First-principles data

| crystal | space group | theory | electron effective mass [m0] |
|---|---|---|---|
| KLiBaH4 | Cmcm | r²SCAN | 0.63 |
| MgSnO₃ | I4/mcm | r²SCAN | 0.27 |
| Nb3Mo(PO4)6 | R3 | r²SCAN+U | 6.90 |
| Dy₂NiMnO₆ | P2₁/c | r²SCAN+U | 2.50 |
| BaCe₂NpN₅ | Immm | r²SCAN | 27.00 |
| Sr2TiTaO6 | P-1 | r²SCAN+U | 0.74 |
| MgZnHfO₄ | Imma | r²SCAN | 0.41 |
| V₂O₅ | P1 | r²SCAN+rVV10 | 2.10 |
| NaAc₂NbO₆ | P2₁/c | r²SCAN | 2.50 |
| DyPN₂ | Pmmn | r²SCAN | 0.70 |
| Ag₂MgO₄ | I4₁/a | r²SCAN | 2.00 |
| alpha-Ca(BH₄)₂ | Fddd | r²SCAN | 0.67 |
| C₁₂H₁₅N₃S | P1̄ | r²SCAN+rVV10 | 1.60 |
| CsRhF₆ | R3̄ | r²SCAN | 34.00 |
| Ba₂CeNiO₅ | Cmc2₁ | r²SCAN+U | 33.00 |
| Mg₂TaPt₃Sb₃ | Cc | r²SCAN | 0.27 |
| Ca₂NiMnCm₂O₈ | Cm | r²SCAN+U | 6.50 |
| Rb₄K₂Be₂O₅ | C2/m | r²SCAN | 0.43 |
| NH₄SbO₂ | P2₁/c | r²SCAN+rVV10 | 0.66 |
| Na₄CuO₃ | Cc | r²SCAN | 6.60 |
| Na₃MoO₄F | Pnma | r²SCAN | 7.40 |
| AgPdSn₂F₁₁ | C2/m | r²SCAN | 7.50 |
| C₁₄H₁₄BrF₃O₂ | P1̄ | r²SCAN+rVV10 | 2.90 |
| CaLaMgNbO₆ | Cm | r²SCAN | 2.10 |